Simulation summary

With DFT-r2SCAN, we obtain for Ag₃NbS₄ [I-42m, #121] a net magnetization of 0.00 μB/atom.
With DFT-r2SCAN, we obtain for LaOs₄B₄ [P4₂/n, #86] a net magnetization of 0.00 μB/atom.